First-principles data

Compound & Case & Functional & Remark & Result \\
\hline
otherwise hydrogen-terminated Si(110) surface & cell's unreacted Si-H bonds (7, held in place) around the step Cl* + H* → HCl(g) (at two bonded surface atoms (Ge-Cl and Ge-H)), simulation cell of 1.3 nm² & PBEsol Born charges & not checked against measurements; the product may have lower forms; rough, from few k-points & ΣI_IR of their stretches (after the step, E ∥ surface normal) 49 km/mol \\
α-cristobalite SiO2(101) with 4.9 single silanols per nm² & cell's unreacted O-H bonds (4, held in place) around the step O-H* + HfCp(NMe2)3 → O-Hf(C5H5)(NMe2)2* + HNMe2, 1.6 nm² cell & PBEsol Born charges & not checked against measurements; rough, from few k-points & total IR intensity of their stretching modes before the reaction step (electric field normal to the surface) 24 km/mol \\